First-principles data

formula; symmetry; system; functional; remark; substitution energy [eV]
SnMg2SiP4; I-4; gallium-for-tin substitution, on 1 of 8 sublattice sites; LDA; doubtful: it includes the strain energy of another functional's geometry; 0.43
SnAu2U; R-3m; aluminum-for-tin substitution, on 1 of 8 sublattice sites; MACE-MPA-0 (machine-learned potential); -; -0.31
FeNaS2O8; C2/m; manganese-for-iron substitution, on 1 of 4 sublattice sites; r2SCAN+rVV10; "not the ground state; doubtful: it includes the strain energy of another functional's geometry"; -0.92
Zr2CuLaN4; P2_1/m; zinc-for-copper substitution, on 1 of 4 sublattice sites; vdW-DF2; doubtful: it includes the strain energy of another functional's geometry; -0.21
Pu3Si2; P4/mbm; aluminum-for-silicon substitution, on 1 of 12 sublattice sites; PBEsol; -; 1.17
nine-layer rhombohedral RuBaO3; -; silver-for-ruthenium substitution (site 2 of 2), on 1 of 6 sublattice sites; HSE06; doubtful: it includes the strain energy of another functional's geometry; 4.24
Mo2InRbO8; P-3m1; nitrogen-for-oxygen substitution (1-fold site), on 1 of 24 sublattice sites; r2SCAN; -; 5.44
Al4Pd4Ca3; I-42m; platinum-for-palladium substitution, on 1 of 12 sublattice sites; r2SCAN; -; -0.74
AlNi2O4; I4_1/amd; silicon-for-aluminum substitution, on 1 of 4 sublattice sites; PBEsol; -; -0.12
Co6WNb; P-6m2; palladium-for-cobalt substitution (site 1 of 2), on 1 of 18 sublattice sites; SevenNet-0 (machine-learned potential); -; 0.08
Al3Fe2Si; Fd-3m; nickel-for-silicon substitution, on 1 of 4 sublattice sites; AM05; doubtful: it includes the strain energy of another functional's geometry; 1.32
MoAl12; Im-3; Nb substituting for Mo, 1 in 4; PET-MAD-S 1.6 (machine-learned potential); -; 0.35
CaMgZn2Al2; P-3m1; Ga substituting for Zn, 1 in 12; HSE06; -; -0.31
Y2AuZn7; C222; In substituting for Zn (site 2 of 5), 1 in 21; PBEsol; -; -0.06
PtTi2; I4/mmm; silver-for-platinum substitution, on 1 of 9 sublattice sites; r2SCAN; -; 2.26
Zn2CaSb2; Amm2; tin-for-antimony substitution (8-fold site), on 1 of 12 sublattice sites; r2SCAN; -; 0.86
Co2CaP2; P3_221; copper-for-cobalt substitution (site 2 of 2), on 1 of 12 sublattice sites; r2SCAN; -; 1.41
AlMoTiN; P6_3mc; tungsten-for-molybdenum substitution, on 1 of 8 sublattice sites; optB88-vdW; doubtful: it includes the strain energy of another functional's geometry; 0.41
WHfSi; Pnma; rhenium-for-tungsten substitution, on 1 of 8 sublattice sites; LDA; doubtful: it includes the strain energy of another functional's geometry; 0.00
TiHf2Mg2; I4/mmm; copper-for-magnesium substitution, on 1 of 10 sublattice sites; MACE-MPA-0 (machine-learned potential); -; 0.02
Cr2Y2C3; C2/m; boron-for-carbon substitution (3-fold site), on 1 of 12 sublattice sites; PET-MAD-S 1.6 (machine-learned potential); -; 0.25
NaGeSbO5; C2/c; tin-for-germanium substitution, on 1 of 6 sublattice sites; r2SCAN+D3(BJ); -; 1.21
Pt2Si3; P6_3/mmc; lead-for-platinum substitution, on 1 of 12 sublattice sites; OFR2; doubtful: it includes the strain energy of another functional's geometry; 3.96
RbVP2S7; C2; Sb substituting for S (site 2 of 4), 1 in 28; PBEsol; -; 1.95